Calculated properties

Compound, System, Method, Remark, Result
a-Si3N4 with an areal density of 4.3 per nm² for NH2 and 4.3 per nm² for NH, "reaction N-H* + SiH3(NiPr2) → N-SiH2(NiPr2)* + H2 (SiH3(NiPr2) = (diisopropylamino)silane), lateral cell area: 1.16 nm²", HSE06-D3(BJ)//r²SCAN+rVV10, r2SCAN+rVV10 missed its lab check on barriers; a lower path may exist; its edge-sharing tetrahedra may be unusually reactive; one patch of a glass that a learned potential made; the slab has a lower form, "activation barrier relative to the adsorbed state 1.33 eV; transition-state level, with the zero of energy at the separated reactants 0.52 eV"
"Si0.5Ge0.5(100)-(2×1), with one H on each dimer atom", "etch step (*Si)2(*SiH)GeH + HCl(g) → (*Si)(*SiH)GeHCl + *SiH (HCl breaking the Ge-Si back bond), at a site where one Ge atom starts bonded to H at 1.54, Si at 2.40, Si at 2.41, Si at 2.44 Å, 1.22 nm² cell", HSE06-D3(BJ)//r²SCAN+rVV10, r2SCAN+rVV10 missed its lab check on barriers; a lower path may exist; one random arrangement of the alloy; other bonds change too, "Ea from the adsorbed state 1.95 eV; relative energy of the transition state, with the separated reactants as zero 1.71 eV; Ea,rev (from an intermediate) 0.50 eV; max_(i<j) (Ej − Ei) along the reaction path 1.95 eV"